{"compound": "Pd₆BBi₂", "space_group": "Fm3̄m", "system": "(111) slab, 9.6 Å thick layer", "method": "vdW-DF", "remark": "doubtful", "density of electronic states g(E) within roughly 0.2 eV on either side of the Fermi level [states/eV per atom]": 0.491}
{"compound": "ReMoS₃Te", "space_group": "Pmn2₁", "system": "nanosheet, 2-layer-thick film", "method": "vdW-DF-cx", "remark": "doubtful: the differences between the cells may be largely numerical noise or rounding", "density of electronic states g(E) within roughly 0.2 eV on either side of the Fermi level [states/eV per atom]": 0.621}
{"compound": "BaMg", "space_group": "P4/mmm", "system": "(110) surface, 12.2 Å film", "method": "DFT (r2SCAN)", "density of electronic states g(E) within roughly 0.2 eV on either side of the Fermi level [states/eV per atom]": 1.018}
{"compound": "Al₃FeLa₃Si₂", "space_group": "P6̄2m", "method": "r2SCAN+rVV10", "density of electronic states g(E) within roughly 0.2 eV on either side of the Fermi level [states/eV per atom]": 0.540}
{"compound": "Cu₂Ba₃O₅", "system": "(010)-oriented film, roughly 8 angstroms thick, using the ordered phase's crystallographic axes, outermost barium atoms replaced by lead", "method": "DFT (PBEsol)", "density of electronic states g(E) within roughly 0.2 eV on either side of the Fermi level [states/eV per atom]": 0.456, "spin polarization near the Fermi level [%]": -52.26, "largest on-site spin moment [μ_B]": 0.258}
{"compound": "InAg₂Y₃", "space_group": "P4/mmm", "system": "(101) slab, 13.7 Å thick layer", "method": "DFT (r2SCAN)", "density of electronic states g(E) within roughly 0.2 eV on either side of the Fermi level [states/eV per atom]": 0.756}
{"compound": "ZrHf₄C₅", "space_group": "I4/m", "system": "(100) slab, 14.6 Å thick layer", "method": "hybrid DFT (HSE06)", "density of electronic states g(E) within roughly 0.2 eV on either side of the Fermi level [states/eV per atom]": 0.071}
{"compound": "Co (cobalt metal)", "space_group": "P6/mmm", "system": "(101̄1) slab, 9.8 Å thick layer", "method": "TM", "density of electronic states g(E) within roughly 0.2 eV on either side of the Fermi level [states/eV per atom]": 0.937, "spin polarization near the Fermi level [%]": -68.59, "largest on-site spin moment [μ_B]": 1.923}